Calculated properties

AgSbS (space group Pnma), P substituting for S, 1 in 8 by r2SCAN → energy of substitution 1.1 eV